Simulation summary

Q: What does r²SCAN give for LaRh2O6 [P-31m, trigonal]?
A: The total magnetic moment per atom is 0.00 μB per atom.

Q: What does r²SCAN give for YZrPb [P4/nmm]?
A: The total magnetic moment per atom is 0.00 μB per atom.

Q: What does r²SCAN+rVV10 give for RbKRu2S4 [C2]?
A: The total magnetic moment per atom is 0.00 μB per atom.

Q: What does r²SCAN give for Ce2CrN3 [Immm, orthorhombic]?
A: The total magnetic moment per atom is 0.00 μB per atom.

Task: estimate the r²SCAN+rVV10 result for Tl2PuI4Br2 [C2/m].
Answer: total magnetic moment per atom 0.44 μB per atom

Q: What does r²SCAN+U give for Ba7CoV6O21Cl4 [Cmcm, orthorhombic]?
A: The total magnetic moment per atom is 0.08 μB per atom.

Task: estimate the r²SCAN result for La2MgNbO6 [P21/c].
Answer: total magnetic moment per atom 0.10 μB per atom

Q: What does r²SCAN+rVV10 give for Ba4U3S10 [I4/mmm, tetragonal]?
A: The total magnetic moment per atom is 0.00 μB per atom.

Task: estimate the r²SCAN result for CuZnP4O12 [C2/c].
Answer: total magnetic moment per atom 0.00 μB per atom

Task: estimate the r²SCAN result for La3OsO7 [Cmcm, orthorhombic].
Answer: total magnetic moment per atom 0.00 μB per atom

Q: What does r²SCAN+rVV10 give for Cs2Ce2CrSe6 [C2/m]?
A: The total magnetic moment per atom is 0.36 μB per atom.

Task: estimate the r²SCAN+rVV10 result for Cs3Pu2ZrS6 [C2/m, monoclinic].
Answer: total magnetic moment per atom 0.00 μB per atom

Q: What does r²SCAN+U give for CsPu3F9 [P-6m2, hexagonal]?
A: The total magnetic moment per atom is 0.00 μB per atom.

Q: What does r²SCAN+rVV10 give for La4SnBiN [Cmcm, orthorhombic]?
A: The total magnetic moment per atom is 0.19 μB per atom.

Q: What does r²SCAN+rVV10 give for PaI5Br [Imm2, orthorhombic]?
A: The total magnetic moment per atom is 0.02 μB per atom.

Task: estimate the r²SCAN+U result for NaTl2Cr3F12 [C2/m, monoclinic].
Answer: total magnetic moment per atom 0.00 μB per atom

Q: What does r²SCAN give for CsNa2(CO3)2 [C2/m]?
A: The total magnetic moment per atom is 0.09 μB per atom.

Q: What does r²SCAN+U give for CaPuO2Br [P2_1/m, monoclinic]?
A: The total magnetic moment per atom is 0.00 μB per atom.

Task: estimate the r²SCAN+U result for ferric arsenate (FeAsO4) [P-1, triclinic].
Answer: total magnetic moment per atom 0.00 μB per atom

Task: estimate the r²SCAN result for Ca6Rh2Au [Immm, orthorhombic].
Answer: total magnetic moment per atom 0.05 μB per atom

Q: What does r²SCAN+U give for K2NaPuCl6 [P2_1/c, monoclinic]?
A: The total magnetic moment per atom is 0.50 μB per atom.

Q: What does r²SCAN give for Ni2Pt5Ga [Pbam]?
A: The total magnetic moment per atom is 0.00 μB per atom.

Task: estimate the r²SCAN result for RhRuO4 [I4_1md, tetragonal].
Answer: total magnetic moment per atom 0.00 μB per atom

Task: estimate the r²SCAN result for Mg2CoNiAs2 [Ibam, orthorhombic].
Answer: total magnetic moment per atom 0.00 μB per atom